Calculated properties

Formula  Space group  Theory  Bulk elastic modulus [GPa]
FeB-type hafnium monosilicide  Pnma  PET-OMAD-S (machine-learned potential)  144